{"formula": "PdBaO₃", "sg": "No. 12", "case": "(100) slab, 9.7 Å thick film", "xc": "SOGGA", "ionization potential [eV]": 3.59}
{"formula": "AuSr₂N", "sg": "No. 11", "case": "(010) slab, 7.8 Å thick film", "xc": "DFT (r2SCAN)", "ionization potential [eV]": 2.89}
{"formula": "AgCuAl2Se4", "sg": "I-42m", "case": "(100) surface, 5.6 Å film", "xc": "MS0", "ionization potential [eV]": 5.71}
{"formula": "LaCuO3", "sg": "Pbcm", "case": "(010) surface, 19.0 Å film", "xc": "vdW-DF3-opt1", "ionization potential [eV]": 4.96}
{"formula": "MoSeTe", "sg": "No. 44", "case": "two-dimensional structure, 1L", "xc": "r2SCAN+rVV10", "ionization potential [eV]": 5.24}
{"formula": "TlFr₄Br₅", "sg": "No. 79", "case": "(100) slab, 11.3 Å thick film", "xc": "DFT (PBEsol)", "ionization potential [eV]": 5.26}
{"formula": "PbCs₂Cl₂Br₂", "sg": "No. 139", "case": "(100) slab, 8.4 Å thick film", "xc": "DFT (LDA)", "ionization potential [eV]": 5.40}
{"formula": "LiH2N", "case": "Ni substituting for Li in a sheet, 25% Ni", "xc": "HSE12s", "remark": "doubtful", "ionization potential [eV]": 4.91}
{"formula": "SnSrS₂", "sg": "No. 31", "case": "(100) slab, 4.1 Å thick film", "xc": "HISS", "ionization potential [eV]": 5.08}
{"formula": "GaBaLiP₂", "sg": "No. 12", "case": "(100) slab, 5.4 Å thick film", "xc": "HSE12", "ionization potential [eV]": 4.09}
{"formula": "Zn₂Cd₂MgS₅", "sg": "No. 8", "case": "(010) slab, 7.9 Å thick film", "xc": "hybrid DFT (HSE06)", "ionization potential [eV]": 6.79}
{"formula": "Hf2SnSe6", "sg": "C2/m", "case": "sheet, 1 layer", "xc": "optB88-vdW", "ionization potential [eV]": 6.14}
{"formula": "PbTe2", "sg": "Pnnm", "case": "(001) surface, 4.7 Å film", "xc": "HISS+SOC", "ionization potential [eV]": 4.97}
{"formula": "CdHg2SeTe2", "sg": "Imm2", "case": "(100) surface, 11.3 Å film", "xc": "DFT (r2SCAN)", "ionization potential [eV]": 5.27}
{"formula": "AgCuAl2S4", "sg": "I-42m", "case": "(100) surface, 13.3 Å film", "xc": "DFT (r2SCAN)", "ionization potential [eV]": 6.02}
{"formula": "GaAl4As2Sb3", "sg": "I-4m2", "case": "(100) surface, 4.2 Å film", "xc": "DFT (PBEsol)", "ionization potential [eV]": 4.99}
{"formula": "Ge₃Si", "sg": "No. 26", "case": "(010) slab, 20.6 Å layer with hydrogen surface passivation", "xc": "DFT (LDA)", "ionization potential [eV]": 4.25}
{"formula": "MgSnSi2O6", "sg": "R3", "case": "sheet, 2 layers", "xc": "rev-vdW-DF2", "remark": "doubtful", "ionization potential [eV]": 4.35}
{"formula": "A-type yttrium oxide", "case": "(101̄1) slab, 11.1 Å thick film", "xc": "DFT (PBEsol)", "ionization potential [eV]": 1.87}
{"formula": "Sc₄GeTe₄", "sg": "No. 12", "case": "(110) slab, 3.8 Å thick film", "xc": "DFT (LDA)", "ionization potential [eV]": 4.95}
{"formula": "Cu₂LiKCl₄", "sg": "No. 23", "case": "(001) slab, 16.0 Å thick film", "xc": "DFT (LDA)", "ionization potential [eV]": 5.41}
{"formula": "SnPb₂SSe₂", "sg": "No. 164", "case": "(112̄0) slab, 8.5 Å thick film", "xc": "r2SCAN+rVV10", "ionization potential [eV]": 4.49}
{"formula": "Sb₂STe₂", "sg": "No. 6", "case": "two-dimensional structure, thickness of 2 layers", "xc": "DFT (LDA)", "remark": "doubtful", "ionization potential [eV]": 5.41}
{"formula": "PbSr₄Se₅", "sg": "No. 87", "case": "(100) slab, 4.9 Å thick film", "xc": "PBEsol+D3", "ionization potential [eV]": 4.00}